First-principles data

| Crystal | Symmetry | Case | Method | Remark | Result |
|---|---|---|---|---|---|
| Ga2In5Sb7 | F222 | tin-on-indium substitution (site 3 of 3), 1 in every 15 substituted | r2SCAN meta-GGA | - | density of states within about 0.4 eV of the Fermi level 0.404 states/eV per atom |
| VTi9Si6 | P312 | neutral titanium-site vacancy (site 3 of 4), 32-atom host supercell | r2SCAN meta-GGA | - | density of states within about 0.4 eV of the Fermi level 0.657 states/eV per atom |
| Al3GaW3Ge2 | C2 | zinc-on-aluminum substitution (next to 3 Ga, 2 Ge and 5 W), 1 in every 9 substituted | HSE06 hybrid DFT | - | density of states within about 0.4 eV of the Fermi level 0.222 states/eV per atom |
| TaCo2Cu | Fm-3m | Mn substituting for Ta, 1 in 8 | DFT-LDA | - | density of states within about 0.4 eV of the Fermi level 0.668 states/eV per atom; spin polarisation near the Fermi level 9.71 %; net spin moment of the cell 3.115 μB; largest spin moment on one atom 2.550 μB |
| WGe2 | I4/mmm | indium-on-germanium substitution, 1 in every 18 substituted | DFT (PBEsol) | - | density of states within about 0.4 eV of the Fermi level 0.288 states/eV per atom |
| SnIn2CaTe4 | P2/m | cadmium-on-indium substitution (site 2 of 2), 1 in every 8 substituted | BEEF-vdW | - | density of states within about 0.4 eV of the Fermi level 0.431 states/eV per atom |
| Cu14Au20Pt | R3 | - | SOGGA | - | density of states within about 0.4 eV of the Fermi level 0.318 states/eV per atom |
| InSb-IV | Cmcm | Ti substituting for In (site 1 of 2), 1 in 12 | r2SCAN meta-GGA | - | density of states within about 0.4 eV of the Fermi level 0.455 states/eV per atom |
| In5Bi | R32 | neutral In-on-Bi antisite, 24-atom cell | r2SCAN meta-GGA | - | density of states within about 0.4 eV of the Fermi level 0.459 states/eV per atom |
| In4Au3 | I-43d | neutral indium-site vacancy, 28-atom host supercell | vdW-DF-C09 | doubtful | density of states within about 0.4 eV of the Fermi level 0.323 states/eV per atom |
| Rh2CaSi2 | I4/mmm | germanium-on-silicon substitution, 1 in every 10 substituted | r2SCAN meta-GGA | - | density of states within about 0.4 eV of the Fermi level 0.328 states/eV per atom |
| Nb3S4 | P63/m | lanthanum-on-niobium substitution, 8.33% La doping | AM05 | - | density of states within about 0.4 eV of the Fermi level 0.396 states/eV per atom |